Calculations on ThB₂ in P6/mmm, hexagonal with GGA-PBEsol yield a volume of 13 Å³ per atom.
Calculations on Bi₂GeWO₈ in I4̄, tetragonal with r2SCAN meta-GGA yield a volume of 13 Å³ per atom.